DFT results

Q: What does ωB97M-V//PBE0-D3(BJ) give for gaseous Ru(dmae)2 (dmae: 2-dimethylaminoethoxo) (remark: a ground state's spin is unsure)?
A: The ground-state 2S+1 is 3.

Q: What does ωB97M-V//ωB97X-D3(BJ) give for gaseous PtMe⁻ (anion of: methylplatinum)?
A: The 2S+1 (ground state) is 1.

Task: estimate the ωB97M-V//PBE0-D3(BJ) result for gaseous Cu(hfac)2(OH2) (hfac: hexafluoroacetylacetonato).
Answer: ground-state 2S+1 2

Task: estimate the ωB97M-V//ωB97X-D3(BJ) result for gaseous SbF⁻ (anion of: antimony monofluoride).
Answer: 2S+1 (ground state) 2

Q: What does ωB97M-V//ωB97X-D3(BJ) give for gaseous Ru(NMe2)2 (name: bis(dimethylamido)ruthenium)?
A: The 2S+1 (ground state) is 3.

Task: estimate the ωB97M-V//ωB97X-D3(BJ) result for gaseous Re(NMe2)⁻ (anion of: (dimethylamido)rhenium).
Answer: 2S+1 (ground state) 6

Q: What does ωB97M-V//ωB97X-D3(BJ) give for gaseous Zr(NH2)2 (name: diamidozirconium) (remark: a ground state's spin is unsure; spin-contaminated)?
A: The 2S+1 (ground state) is 1.

Q: What does ωB97M-V//ωB97X-D3(BJ) give for gaseous GaBr2⁻ (anion of: gallium dibromide)?
A: The 2S+1 (ground state) is 1.

Q: What does ωB97M-V//ωB97X-D3(BJ) give for gaseous W(NHSiH2NHSiH2Cl)Cl4?
A: The multiplicity of the electronic ground state is 2.

Task: estimate the ωB97M-V//ωB97X-D3(BJ) result for gaseous Ta(OH)2⁺ (cation of: dihydroxotantalum) (remark: a ground state's spin is unsure).
Answer: 2S+1 (ground state) 3

Task: estimate the ωB97M-V//ωB97X-D3(BJ) result for gaseous CoClBr⁻ (anion of: bromochlorocobalt).
Answer: 2S+1 (ground state) 3

Task: estimate the ωB97M-V//ωB97X-D3(BJ) result for gaseous BCl2.
Answer: multiplicity of the electronic ground state 2